Simulation summary

Task: estimate the r²SCAN+rVV10 result for initially bare Si(100), with buckled dimers (p(2×2)), after adsorbing 8.5 Br per nm² (1.18 nm² cell) (remark: a rebuilt layer, which a real surface needn't reach; from a provisional projection).
Answer: initial mean ICOHP of intact Si–Si backbonds, surface Si later bonded to 1 added Br -5.62 eV and mean ICOHP of the intact Si–Si back bonds after modification, for surface Si bonded to 1 added Br -5.14 eV

Task: estimate the r²SCAN+rVV10 result for amorphous Si3N4 with NH2 and NH (rearranged, 3.4 HF adsorbed per nm²) (surface area of 1.16 nm² per cell) (remark: a rebuilt layer, which a real surface needn't reach; from a provisional projection; one patch of a glass that a learned potential made).
Answer: avg. ICOHP(N–Si) before modification (intact back bonds, lifted surface N bound to 1 added H) -7.52 eV and mean ICOHP per surviving N–Si back bond on the modified surface (lifted surface N bonded to 1 of the added H atoms) -8.54 eV